First-principles data

hybrid DFT (HSE06) predicts that In-site Ge near the a-HfO2/a-In3GaZn2O8 interface (interface 2, depth 0.7 Å into a-In3GaZn2O8, 6 oxygen neighbors) (remark: one site in one model) has a net spin moment (charge state -1) of 0.00 μB, a length of the Ge atom's shortest bond, to O (charge state -1) of 1.912 Å and an intrinsic atomic orbital (IAO) charge of the Ge atom (charge state -1) of 0.85 e.